Relaxed structures from a DFT study of atomic Al adsorbed on Al-terminated θ-CuAl2(001) precovered with 8.2 F per nm²

They can include metastable forms and reference structures, such as a clean host or a free molecule. Learned potentials proposed many of the starting structures, and made any amorphous part.

A slab (Al80Cu30F15), relaxed in rev-vdW-DF2 with the first 60 atoms held:
125
Lattice="13.5152 0 0 0 13.5152 0 0 0 22.5" pbc="T T F"
Al 2.275 0.068 6
Al 5.474 0.428 6
Al 13.447 2.275 6
Al 3.131 2.635 6
Al 7.681 2.771 6
Al 10.88 3.131 6
Al 5.338 4.978 6
Al 8.537 5.338 6
Al 13.087 5.474 6
Al 2.771 5.834 6
Al 10.744 7.681 6
Al 0.428 8.041 6
Al 4.978 8.177 6
Al 8.177 8.537 6
Al 2.635 10.384 6
Al 5.834 10.744 6
Al 10.384 10.88 6
Al 0.068 11.24 6
Al 8.041 13.087 6
Al 11.24 13.447 6
Cu 0 0 7.218
Cu 9.461 1.352 7.218
Cu 5.406 2.703 7.218
Cu 1.352 4.055 7.218
Cu 10.812 5.406 7.218
Cu 6.758 6.758 7.218
Cu 2.703 8.109 7.218
Cu 12.164 9.461 7.218
Cu 8.109 10.812 7.218
Cu 4.055 12.164 7.218
Al 3.987 0.924 8.435
Al 7.186 1.284 8.435
Al 11.736 1.419 8.435
Al 1.419 1.779 8.435
Al 9.393 3.627 8.435
Al 12.591 3.987 8.435
Al 3.627 4.122 8.435
Al 6.826 4.482 8.435
Al 1.284 6.33 8.435
Al 4.482 6.69 8.435
Al 9.033 6.826 8.435
Al 12.232 7.186 8.435
Al 6.69 9.033 8.435
Al 9.889 9.393 8.435
Al 0.924 9.529 8.435
Al 4.122 9.889 8.435
Al 12.096 11.736 8.435
Al 1.779 12.096 8.435
Al 6.33 12.232 8.435
Al 9.529 12.591 8.435
Cu 0 0 9.653
Cu 9.461 1.352 9.653
Cu 5.406 2.703 9.653
Cu 1.352 4.055 9.653
Cu 10.812 5.406 9.653
Cu 6.758 6.758 9.653
Cu 2.703 8.109 9.653
Cu 12.164 9.461 9.653
Cu 8.109 10.812 9.653
Cu 4.055 12.164 9.653
Al 5.607 0.366 10.702
Al 11.011 3.071 10.702
Al 2.902 5.772 10.7
Al 8.308 8.475 10.7
Al 0.2 11.178 10.7
Al 2.278 0.092 10.813
Al 7.685 2.794 10.814
Al 13.09 5.497 10.814
Al 4.981 8.201 10.813
Al 10.387 10.905 10.812
Al 0.071 2.222 10.944
Al 3.123 2.639 10.859
Al 5.478 4.924 10.945
Al 8.529 5.34 10.86
Al 10.886 7.627 10.947
Al 0.419 8.043 10.859
Al 2.778 10.33 10.947
Al 5.825 10.747 10.859
Al 8.186 13.033 10.95
Al 11.232 13.451 10.86
Cu 9.499 1.328 12.143
Cu 5.373 2.7 12.106
Cu 1.388 4.027 12.143
Cu 10.779 5.404 12.107
Cu 6.794 6.73 12.142
Cu 2.67 8.107 12.105
Cu 12.201 9.434 12.141
Cu 8.076 10.808 12.105
Cu 4.091 12.139 12.142
Cu 13.483 13.512 12.105
Al 3.995 0.906 12.905
Al 9.405 3.609 12.908
Al 1.299 6.309 12.905
Al 6.702 9.011 12.904
Al 12.108 11.716 12.903
Al 7.096 1.218 12.996
Al 12.501 3.921 12.997
Al 4.391 6.622 12.996
Al 9.797 9.325 12.995
Al 1.688 12.029 12.996
Al 11.859 1.483 13.268
Al 3.748 4.186 13.267
Al 9.152 6.89 13.268
Al 1.044 9.593 13.266
Al 6.449 12.296 13.263
Al 1.566 2.638 14.124
Al 6.973 5.338 14.122
Al 12.381 8.038 14.118
Al 4.27 10.743 14.117
Al 9.677 13.449 14.12
F 2.699 1.183 14.172
F 8.109 3.884 14.174
F 0.001 6.585 14.169
F 5.404 9.289 14.166
F 10.808 11.992 14.165
F 11.07 0.887 14.845
F 2.96 3.595 14.845
F 8.364 6.298 14.845
F 0.257 8.998 14.843
F 5.663 11.701 14.841
F 0.503 2.271 15.361
F 5.907 4.965 15.355
F 11.316 7.664 15.352
F 3.207 10.371 15.353
F 8.613 13.076 15.354

A slab (Al80Cu30F15), relaxed in rev-vdW-DF2 with the first 60 atoms held:
125
Lattice="13.5152 0 0 0 13.5152 0 0 0 22.5" pbc="T T F"
Al 2.275 0.068 6
Al 5.474 0.428 6
Al 13.447 2.275 6
Al 3.131 2.635 6
Al 7.681 2.771 6
Al 10.88 3.131 6
Al 5.338 4.978 6
Al 8.537 5.338 6
Al 13.087 5.474 6
Al 2.771 5.834 6
Al 10.744 7.681 6
Al 0.428 8.041 6
Al 4.978 8.177 6
Al 8.177 8.537 6
Al 2.635 10.384 6
Al 5.834 10.744 6
Al 10.384 10.88 6
Al 0.068 11.24 6
Al 8.041 13.087 6
Al 11.24 13.447 6
Cu 0 0 7.218
Cu 9.461 1.352 7.218
Cu 5.406 2.703 7.218
Cu 1.352 4.055 7.218
Cu 10.812 5.406 7.218
Cu 6.758 6.758 7.218
Cu 2.703 8.109 7.218
Cu 12.164 9.461 7.218
Cu 8.109 10.812 7.218
Cu 4.055 12.164 7.218
Al 3.987 0.924 8.435
Al 7.186 1.284 8.435
Al 11.736 1.419 8.435
Al 1.419 1.779 8.435
Al 9.393 3.627 8.435
Al 12.591 3.987 8.435
Al 3.627 4.122 8.435
Al 6.826 4.482 8.435
Al 1.284 6.33 8.435
Al 4.482 6.69 8.435
Al 9.033 6.826 8.435
Al 12.232 7.186 8.435
Al 6.69 9.033 8.435
Al 9.889 9.393 8.435
Al 0.924 9.529 8.435
Al 4.122 9.889 8.435
Al 12.096 11.736 8.435
Al 1.779 12.096 8.435
Al 6.33 12.232 8.435
Al 9.529 12.591 8.435
Cu 0 0 9.653
Cu 9.461 1.352 9.653
Cu 5.406 2.703 9.653
Cu 1.352 4.055 9.653
Cu 10.812 5.406 9.653
Cu 6.758 6.758 9.653
Cu 2.703 8.109 9.653
Cu 12.164 9.461 9.653
Cu 8.109 10.812 9.653
Cu 4.055 12.164 9.653
Al 5.576 0.383 10.719
Al 10.997 3.076 10.716
Al 2.869 5.783 10.713
Al 8.276 8.502 10.694
Al 0.176 11.163 10.67
Al 2.265 0.087 10.798
Al 7.68 2.838 10.793
Al 13.124 5.519 10.837
Al 10.401 10.875 10.836
Al 11.223 13.387 10.812
Al 0.082 2.206 10.945
Al 3.115 2.681 10.866
Al 8.549 5.394 10.89
Al 10.793 7.646 10.867
Al 0.453 8.042 10.927
Al 4.967 8.171 10.871
Al 2.757 10.314 10.931
Al 5.819 10.759 10.853
Al 8.126 13.082 10.868
Al 5.461 4.961 11.023
Cu 5.348 2.658 12.054
Cu 1.371 4.047 12.121
Cu 10.815 5.405 12.127
Cu 6.842 6.789 12.105
Cu 2.694 8.104 12.145
Cu 4.041 12.148 12.144
Cu 13.486 13.446 12.07
Cu 9.484 1.327 12.153
Cu 12.165 9.368 12.153
Cu 8.104 10.924 12.152
Al 3.884 0.934 12.874
Al 9.293 3.649 12.897
Al 6.68 9.088 12.871
Al 7.116 1.295 13.003
Al 12.528 3.861 12.999
Al 9.724 9.313 12.979
Al 12.234 11.627 12.993
Al 1.648 11.886 12.954
Al 11.775 1.426 13.062
Al 1.701 6.184 13.166
Al 6.357 12.397 13.211
Al 4.474 6.769 13.255
Al 12.2 7.165 13.33
Al 0.875 9.443 13.444
Al 9.265 12.725 13.521
Al 4.314 4.174 13.62
Al 9.437 6.883 13.667
F 2.611 1.266 14.152
Al 1.693 2.86 14.174
F 8.124 4.106 14.2
Al 6.889 5.605 14.231
F 0.164 6.455 14.175
F 5.401 9.411 14.154
Al 4.269 10.854 14.175
F 10.927 12.095 14.159
F 11.062 6.978 14.748
F 5.67 11.824 14.84
F 3.194 3.587 14.941
F 5.756 4.338 14.857
F 5.587 6.809 14.851
F 0.501 8.922 15.009
F 8.308 6.4 15.076
F 8.623 12.868 15.082
F 0.622 2.701 15.445
F 3.235 10.527 15.436

A slab (Al80Cu30F15), relaxed in rev-vdW-DF2 with the first 60 atoms held:
125
Lattice="13.5152 0 0 0 13.5152 0 0 0 22.5" pbc="T T F"
Al 2.275 0.068 6
Al 5.474 0.428 6
Al 13.447 2.275 6
Al 3.131 2.635 6
Al 7.681 2.771 6
Al 10.88 3.131 6
Al 5.338 4.978 6
Al 8.537 5.338 6
Al 13.087 5.474 6
Al 2.771 5.834 6
Al 10.744 7.681 6
Al 0.428 8.041 6
Al 4.978 8.177 6
Al 8.177 8.537 6
Al 2.635 10.384 6
Al 5.834 10.744 6
Al 10.384 10.88 6
Al 0.068 11.24 6
Al 8.041 13.087 6
Al 11.24 13.447 6
Cu 0 0 7.218
Cu 9.461 1.352 7.218
Cu 5.406 2.703 7.218
Cu 1.352 4.055 7.218
Cu 10.812 5.406 7.218
Cu 6.758 6.758 7.218
Cu 2.703 8.109 7.218
Cu 12.164 9.461 7.218
Cu 8.109 10.812 7.218
Cu 4.055 12.164 7.218
Al 3.987 0.924 8.435
Al 7.186 1.284 8.435
Al 11.736 1.419 8.435
Al 1.419 1.779 8.435
Al 9.393 3.627 8.435
Al 12.591 3.987 8.435
Al 3.627 4.122 8.435
Al 6.826 4.482 8.435
Al 1.284 6.33 8.435
Al 4.482 6.69 8.435
Al 9.033 6.826 8.435
Al 12.232 7.186 8.435
Al 6.69 9.033 8.435
Al 9.889 9.393 8.435
Al 0.924 9.529 8.435
Al 4.122 9.889 8.435
Al 12.096 11.736 8.435
Al 1.779 12.096 8.435
Al 6.33 12.232 8.435
Al 9.529 12.591 8.435
Cu 0 0 9.653
Cu 9.461 1.352 9.653
Cu 5.406 2.703 9.653
Cu 1.352 4.055 9.653
Cu 10.812 5.406 9.653
Cu 6.758 6.758 9.653
Cu 2.703 8.109 9.653
Cu 12.164 9.461 9.653
Cu 8.109 10.812 9.653
Cu 4.055 12.164 9.653
Al 5.64 0.364 10.693
Al 10.997 3.073 10.671
Al 2.833 5.792 10.722
Al 8.271 8.474 10.683
Al 0.2 11.184 10.695
Al 2.293 0.142 10.809
Al 7.735 2.804 10.835
Al 13.077 5.513 10.79
Al 0.401 8.059 10.841
Al 4.975 8.188 10.827
Al 10.378 10.882 10.84
Al 3.147 2.713 10.944
Al 5.366 4.952 10.853
Al 8.543 5.341 10.907
Al 10.841 7.638 10.903
Al 2.782 10.337 10.947
Al 5.827 10.72 10.873
Al 11.237 13.435 10.855
Al 0.074 2.233 10.95
Al 8.206 13.003 10.96
Cu 13.483 0.005 12.097
Cu 9.526 1.305 12.137
Cu 5.446 2.734 12.113
Cu 10.768 5.448 12.105
Cu 6.749 6.68 12.134
Cu 2.629 8.115 12.101
Cu 12.171 9.423 12.149
Cu 8.064 10.753 12.114
Cu 4.105 12.147 12.133
Cu 1.368 4.071 12.154
Al 4.019 0.921 12.877
Al 1.19 6.352 12.905
Al 12.125 11.71 12.91
Al 7.135 1.169 12.97
Al 9.698 3.54 13.047
Al 12.505 3.945 12.979
Al 4.306 6.62 12.973
Al 6.727 8.931 12.962
Al 9.761 9.19 12.974
Al 1.698 12.058 12.979
Al 1.038 9.627 13.247
Al 11.881 1.482 13.27
Al 6.829 4.504 13.314
Al 6.454 12.268 13.265
Al 8.969 6.763 13.434
Al 4.134 4.191 13.671
Al 1.653 2.697 14.1
Al 4.274 10.734 14.104
Al 9.707 13.448 14.134
F 2.754 1.215 14.171
F 8.271 3.749 14.184
F 13.424 6.657 14.189
Al 12.373 8.167 14.207
F 5.396 9.273 14.174
F 10.815 11.979 14.159
F 5.716 4.319 14.753
F 5.66 11.688 14.843
F 11.12 0.866 14.852
F 0.31 9.066 14.862
F 3.028 3.585 14.977
F 8.553 6.226 14.986
F 0.53 2.309 15.283
F 3.188 10.374 15.324
F 8.644 13.105 15.377
F 11.33 7.92 15.48

A slab (Al80Cu30F15), relaxed in rev-vdW-DF2 with the first 60 atoms held:
125
Lattice="13.5152 0 0 0 13.5152 0 0 0 22.5" pbc="T T F"
Al 2.275 0.068 6
Al 5.474 0.428 6
Al 13.447 2.275 6
Al 3.131 2.635 6
Al 7.681 2.771 6
Al 10.88 3.131 6
Al 5.338 4.978 6
Al 8.537 5.338 6
Al 13.087 5.474 6
Al 2.771 5.834 6
Al 10.744 7.681 6
Al 0.428 8.041 6
Al 4.978 8.177 6
Al 8.177 8.537 6
Al 2.635 10.384 6
Al 5.834 10.744 6
Al 10.384 10.88 6
Al 0.068 11.24 6
Al 8.041 13.087 6
Al 11.24 13.447 6
Cu 0 0 7.218
Cu 9.461 1.352 7.218
Cu 5.406 2.703 7.218
Cu 1.352 4.055 7.218
Cu 10.812 5.406 7.218
Cu 6.758 6.758 7.218
Cu 2.703 8.109 7.218
Cu 12.164 9.461 7.218
Cu 8.109 10.812 7.218
Cu 4.055 12.164 7.218
Al 3.987 0.924 8.435
Al 7.186 1.284 8.435
Al 11.736 1.419 8.435
Al 1.419 1.779 8.435
Al 9.393 3.627 8.435
Al 12.591 3.987 8.435
Al 3.627 4.122 8.435
Al 6.826 4.482 8.435
Al 1.284 6.33 8.435
Al 4.482 6.69 8.435
Al 9.033 6.826 8.435
Al 12.232 7.186 8.435
Al 6.69 9.033 8.435
Al 9.889 9.393 8.435
Al 0.924 9.529 8.435
Al 4.122 9.889 8.435
Al 12.096 11.736 8.435
Al 1.779 12.096 8.435
Al 6.33 12.232 8.435
Al 9.529 12.591 8.435
Cu 0 0 9.653
Cu 9.461 1.352 9.653
Cu 5.406 2.703 9.653
Cu 1.352 4.055 9.653
Cu 10.812 5.406 9.653
Cu 6.758 6.758 9.653
Cu 2.703 8.109 9.653
Cu 12.164 9.461 9.653
Cu 8.109 10.812 9.653
Cu 4.055 12.164 9.653
Al 5.613 0.37 10.714
Al 11.014 3.069 10.656
Al 2.889 5.77 10.71
Al 8.296 8.477 10.704
Al 0.195 11.181 10.702
Al 2.282 0.122 10.802
Al 7.718 2.794 10.839
Al 13.081 5.513 10.792
Al 0.408 8.058 10.844
Al 4.969 8.196 10.816
Al 10.381 10.893 10.818
Al 11.237 13.431 10.839
Al 0.073 2.226 10.943
Al 3.138 2.704 10.917
Al 5.463 4.916 10.95
Al 8.537 5.331 10.894
Al 10.87 7.635 10.935
Al 2.776 10.341 10.945
Al 5.817 10.742 10.856
Al 8.179 13.018 10.93
Cu 9.522 1.282 12.13
Cu 5.427 2.689 12.115
Cu 1.353 4.074 12.124
Cu 10.779 5.431 12.111
Cu 6.779 6.747 12.11
Cu 2.639 8.119 12.106
Cu 12.182 9.434 12.146
Cu 8.06 10.79 12.105
Cu 4.09 12.156 12.146
Cu 13.478 13.508 12.095
Al 3.954 0.935 12.881
Al 1.223 6.339 12.887
Al 6.655 9.007 12.906
Al 12.105 11.716 12.906
Al 7.139 1.181 12.984
Al 9.63 3.525 12.965
Al 12.503 3.917 12.981
Al 4.313 6.607 12.967
Al 9.781 9.322 13.004
Al 1.689 12.04 12.988
Al 11.857 1.468 13.248
Al 9.117 6.896 13.285
Al 1.019 9.608 13.264
Al 6.445 12.282 13.263
Al 4.397 4.188 13.719
Al 7.095 5.111 13.844
Al 1.734 2.866 14.146
Al 4.251 10.773 14.136
Al 9.685 13.446 14.142
F 2.71 1.297 14.179
F 8.293 3.762 14.203
F 13.461 6.614 14.172
Al 12.348 8.082 14.152
F 5.364 9.303 14.172
F 10.808 11.983 14.173
F 11.098 0.874 14.847
F 8.237 6.173 14.806
F 0.247 9.023 14.854
F 5.659 11.714 14.852
F 3.192 3.656 14.969
F 5.859 4.464 14.959
F 0.639 2.615 15.385
F 11.306 7.735 15.413
F 3.2 10.424 15.389
F 8.644 13.101 15.403

A slab (Al81Cu30F15), relaxed in rev-vdW-DF2 with the first 60 atoms held:
126
Lattice="13.5152 0 0 0 13.5152 0 0 0 22.5" pbc="T T F"
Al 2.275 0.068 6
Al 5.474 0.428 6
Al 13.447 2.275 6
Al 3.131 2.635 6
Al 7.681 2.771 6
Al 10.88 3.131 6
Al 5.338 4.978 6
Al 8.537 5.338 6
Al 13.087 5.474 6
Al 2.771 5.834 6
Al 10.744 7.681 6
Al 0.428 8.041 6
Al 4.978 8.177 6
Al 8.177 8.537 6
Al 2.635 10.384 6
Al 5.834 10.744 6
Al 10.384 10.88 6
Al 0.068 11.24 6
Al 8.041 13.087 6
Al 11.24 13.447 6
Cu 0 0 7.218
Cu 9.461 1.352 7.218
Cu 5.406 2.703 7.218
Cu 1.352 4.055 7.218
Cu 10.812 5.406 7.218
Cu 6.758 6.758 7.218
Cu 2.703 8.109 7.218
Cu 12.164 9.461 7.218
Cu 8.109 10.812 7.218
Cu 4.055 12.164 7.218
Al 3.987 0.924 8.435
Al 7.186 1.284 8.435
Al 11.736 1.419 8.435
Al 1.419 1.779 8.435
Al 9.393 3.627 8.435
Al 12.591 3.987 8.435
Al 3.627 4.122 8.435
Al 6.826 4.482 8.435
Al 1.284 6.33 8.435
Al 4.482 6.69 8.435
Al 9.033 6.826 8.435
Al 12.232 7.186 8.435
Al 6.69 9.033 8.435
Al 9.889 9.393 8.435
Al 0.924 9.529 8.435
Al 4.122 9.889 8.435
Al 12.096 11.736 8.435
Al 1.779 12.096 8.435
Al 6.33 12.232 8.435
Al 9.529 12.591 8.435
Cu 0 0 9.653
Cu 9.461 1.352 9.653
Cu 5.406 2.703 9.653
Cu 1.352 4.055 9.653
Cu 10.812 5.406 9.653
Cu 6.758 6.758 9.653
Cu 2.703 8.109 9.653
Cu 12.164 9.461 9.653
Cu 8.109 10.812 9.653
Cu 4.055 12.164 9.653
Al 11.018 3.067 10.646
Al 2.918 5.766 10.697
Al 8.309 8.464 10.69
Al 0.153 11.203 10.733
Al 2.308 0.13 10.841
Al 5.51 0.374 10.798
Al 13.079 5.548 10.785
Al 4.99 8.191 10.81
Al 2.705 10.394 10.822
Al 5.811 10.722 10.832
Al 10.375 10.896 10.795
Al 11.219 13.435 10.814
Al 0.086 2.227 10.94
Al 3.13 2.693 10.937
Al 7.696 2.771 10.859
Al 8.537 5.313 10.887
Al 10.878 7.632 10.939
Al 0.422 8.088 10.86
Al 8.121 13.029 10.883
Al 5.479 4.88 10.979
Cu 9.497 1.275 12.129
Cu 1.337 4.13 12.083
Cu 10.779 5.437 12.114
Cu 6.787 6.729 12.104
Cu 12.163 9.452 12.149
Cu 8.093 10.768 12.065
Cu 13.446 13.503 12.085
Cu 5.372 2.622 12.15
Cu 2.684 8.203 12.171
Cu 4.105 12.136 12.187
Al 9.624 3.525 12.948
Al 1.236 6.374 12.854
Al 4.324 6.579 12.937
Al 6.741 8.986 12.911
Al 11.989 11.755 12.886
Al 7.124 1.109 12.983
Al 12.496 3.921 12.96
Al 9.791 9.313 12.997
Al 1.664 12.081 13
Al 3.945 0.918 13.198
Al 11.835 1.479 13.215
Al 0.921 9.649 13.219
Al 6.488 12.155 13.219
Al 9.115 6.892 13.283
Al 3.795 9.985 13.426
Al 4.408 4.175 13.732
Al 7.101 5.111 13.851
F 2.381 1.471 14.089
Al 12.326 8.052 14.129
F 5.414 9.287 14.125
Al 9.659 0.026 14.207
Al 1.633 3.103 14.191
F 8.292 3.755 14.194
F 13.484 6.62 14.157
F 10.712 12.031 14.178
F 8.24 6.167 14.815
F 0.208 9.037 14.834
F 11.127 0.918 14.852
F 3.182 3.721 14.99
F 5.867 4.457 14.965
F 5.965 11.874 14.993
Al 4.224 12.461 14.952
F 3.631 10.716 15.155
F 11.311 7.688 15.408
F 0.557 3.044 15.472
F 8.668 13.282 15.524

A slab (Al81Cu30F15), relaxed in rev-vdW-DF2 with the first 60 atoms held:
126
Lattice="13.5152 0 0 0 13.5152 0 0 0 22.5" pbc="T T F"
Al 2.275 0.068 6
Al 5.474 0.428 6
Al 13.447 2.275 6
Al 3.131 2.635 6
Al 7.681 2.771 6
Al 10.88 3.131 6
Al 5.338 4.978 6
Al 8.537 5.338 6
Al 13.087 5.474 6
Al 2.771 5.834 6
Al 10.744 7.681 6
Al 0.428 8.041 6
Al 4.978 8.177 6
Al 8.177 8.537 6
Al 2.635 10.384 6
Al 5.834 10.744 6
Al 10.384 10.88 6
Al 0.068 11.24 6
Al 8.041 13.087 6
Al 11.24 13.447 6
Cu 0 0 7.218
Cu 9.461 1.352 7.218
Cu 5.406 2.703 7.218
Cu 1.352 4.055 7.218
Cu 10.812 5.406 7.218
Cu 6.758 6.758 7.218
Cu 2.703 8.109 7.218
Cu 12.164 9.461 7.218
Cu 8.109 10.812 7.218
Cu 4.055 12.164 7.218
Al 3.987 0.924 8.435
Al 7.186 1.284 8.435
Al 11.736 1.419 8.435
Al 1.419 1.779 8.435
Al 9.393 3.627 8.435
Al 12.591 3.987 8.435
Al 3.627 4.122 8.435
Al 6.826 4.482 8.435
Al 1.284 6.33 8.435
Al 4.482 6.69 8.435
Al 9.033 6.826 8.435
Al 12.232 7.186 8.435
Al 6.69 9.033 8.435
Al 9.889 9.393 8.435
Al 0.924 9.529 8.435
Al 4.122 9.889 8.435
Al 12.096 11.736 8.435
Al 1.779 12.096 8.435
Al 6.33 12.232 8.435
Al 9.529 12.591 8.435
Cu 0 0 9.653
Cu 9.461 1.352 9.653
Cu 5.406 2.703 9.653
Cu 1.352 4.055 9.653
Cu 10.812 5.406 9.653
Cu 6.758 6.758 9.653
Cu 2.703 8.109 9.653
Cu 12.164 9.461 9.653
Cu 8.109 10.812 9.653
Cu 4.055 12.164 9.653
Al 11.053 3.057 10.644
Al 5.617 0.37 10.708
Al 2.901 5.757 10.704
Al 8.261 8.494 10.729
Al 2.267 0.099 10.819
Al 7.716 2.823 10.828
Al 13.096 5.507 10.788
Al 10.819 7.684 10.828
Al 0.398 8.043 10.825
Al 4.963 8.197 10.793
Al 5.8 10.741 10.83
Al 10.405 10.912 10.835
Al 0.088 11.194 10.786
Al 3.139 2.691 10.909
Al 8.552 5.357 10.913
Al 2.718 10.349 10.895
Al 8.196 13.021 10.924
Al 11.234 13.428 10.854
Al 0.105 2.191 10.981
Al 5.472 4.913 10.953
Cu 9.522 1.332 12.101
Cu 5.429 2.692 12.118
Cu 1.368 4.066 12.123
Cu 6.757 6.768 12.11
Cu 2.674 8.09 12.065
Cu 8.029 10.783 12.089
Cu 4.075 12.152 12.145
Cu 13.43 13.434 12.131
Cu 10.819 5.524 12.18
Cu 12.192 9.443 12.181
Al 3.956 0.935 12.877
Al 9.613 3.571 12.909
Al 1.268 6.332 12.886
Al 6.556 9.041 12.89
Al 7.143 1.187 12.959
Al 12.515 3.912 12.96
Al 4.331 6.598 12.962
Al 9.765 9.365 12.988
Al 1.694 11.965 12.984
Al 11.857 1.476 13.225
Al 9.01 6.94 13.25
Al 1.059 9.481 13.207
Al 6.433 12.295 13.22
Al 12.19 11.666 13.274
Al 11.84 7.354 13.482
Al 4.368 4.176 13.715
Al 7.061 5.073 13.804
Al 1.723 2.849 14.145
F 13.472 6.621 14.122
F 10.537 12.111 14.062
Al 9.598 0.126 14.19
F 2.7 1.281 14.169
F 8.301 3.767 14.185
F 5.283 9.353 14.18
Al 4.244 10.873 14.202
F 11.106 0.943 14.846
F 8.181 6.176 14.779
F 5.845 4.441 14.949
F 5.706 11.762 14.853
F 3.181 3.635 14.976
F 0.647 9.121 14.999
F 11.757 8.097 15.215
Al 12.473 9.809 15.185
F 0.635 2.598 15.391
F 3.238 10.618 15.51
F 8.614 13.429 15.524

A slab (Al81Cu30F15), relaxed in rev-vdW-DF2 with the first 60 atoms held:
126
Lattice="13.5152 0 0 0 13.5152 0 0 0 22.5" pbc="T T F"
Al 2.275 0.068 6
Al 5.474 0.428 6
Al 13.447 2.275 6
Al 3.131 2.635 6
Al 7.681 2.771 6
Al 10.88 3.131 6
Al 5.338 4.978 6
Al 8.537 5.338 6
Al 13.087 5.474 6
Al 2.771 5.834 6
Al 10.744 7.681 6
Al 0.428 8.041 6
Al 4.978 8.177 6
Al 8.177 8.537 6
Al 2.635 10.384 6
Al 5.834 10.744 6
Al 10.384 10.88 6
Al 0.068 11.24 6
Al 8.041 13.087 6
Al 11.24 13.447 6
Cu 0 0 7.218
Cu 9.461 1.352 7.218
Cu 5.406 2.703 7.218
Cu 1.352 4.055 7.218
Cu 10.812 5.406 7.218
Cu 6.758 6.758 7.218
Cu 2.703 8.109 7.218
Cu 12.164 9.461 7.218
Cu 8.109 10.812 7.218
Cu 4.055 12.164 7.218
Al 3.987 0.924 8.435
Al 7.186 1.284 8.435
Al 11.736 1.419 8.435
Al 1.419 1.779 8.435
Al 9.393 3.627 8.435
Al 12.591 3.987 8.435
Al 3.627 4.122 8.435
Al 6.826 4.482 8.435
Al 1.284 6.33 8.435
Al 4.482 6.69 8.435
Al 9.033 6.826 8.435
Al 12.232 7.186 8.435
Al 6.69 9.033 8.435
Al 9.889 9.393 8.435
Al 0.924 9.529 8.435
Al 4.122 9.889 8.435
Al 12.096 11.736 8.435
Al 1.779 12.096 8.435
Al 6.33 12.232 8.435
Al 9.529 12.591 8.435
Cu 0 0 9.653
Cu 9.461 1.352 9.653
Cu 5.406 2.703 9.653
Cu 1.352 4.055 9.653
Cu 10.812 5.406 9.653
Cu 6.758 6.758 9.653
Cu 2.703 8.109 9.653
Cu 12.164 9.461 9.653
Cu 8.109 10.812 9.653
Cu 4.055 12.164 9.653
Al 11.063 3.06 10.644
Al 5.61 0.375 10.7
Al 2.918 5.754 10.711
Al 2.273 0.123 10.805
Al 7.722 2.848 10.825
Al 13.093 5.492 10.796
Al 10.769 7.703 10.803
Al 0.406 8.007 10.765
Al 4.999 8.204 10.831
Al 8.161 8.524 10.838
Al 10.37 10.912 10.771
Al 0.111 11.179 10.812
Al 11.224 13.443 10.831
Al 3.144 2.711 10.916
Al 8.563 5.403 10.931
Al 2.771 10.329 10.923
Al 5.8 10.737 10.858
Al 8.179 13.019 10.922
Al 0.119 2.187 11.003
Al 5.504 4.925 10.969
Cu 2.701 8.054 12.041
Cu 9.512 1.364 12.097
Cu 5.435 2.694 12.112
Cu 1.37 4.08 12.126
Cu 12.194 9.445 12.12
Cu 7.988 10.741 12.098
Cu 4.066 12.188 12.13
Cu 13.407 13.409 12.147
Cu 10.854 5.552 12.182
Cu 6.775 6.827 12.15
Al 3.963 0.956 12.882
Al 7.128 1.171 12.945
Al 9.618 3.607 12.892
Al 1.293 6.342 12.914
Al 12.524 3.926 12.976
Al 4.365 6.597 12.973
Al 9.822 9.395 12.989
Al 1.7 12.011 12.988
Al 1.084 9.48 13.089
Al 11.757 11.788 13.091
Al 11.86 1.492 13.218
Al 6.427 12.272 13.215
Al 9.093 6.947 13.3
Al 6.795 8.998 13.412
Al 11.886 7.402 13.504
Al 4.407 4.179 13.726
Al 7.102 5.123 13.838
F 5.06 9.363 14.018
F 10.242 12.255 14.131
F 2.708 1.299 14.173
Al 1.743 2.874 14.15
F 8.293 3.756 14.157
F 13.506 6.636 14.155
Al 4.171 10.911 14.188
Al 9.522 0.367 14.308
F 8.299 6.13 14.794
Al 12.653 9.957 14.777
F 5.681 11.713 14.829
F 11.136 1.019 14.867
F 3.208 3.648 14.979
F 5.876 4.457 14.953
F 7.407 8.802 14.98
F 11.881 8.267 15.158
F 0.646 2.632 15.39
F 3.157 10.738 15.503
F 8.562 0.422 15.67
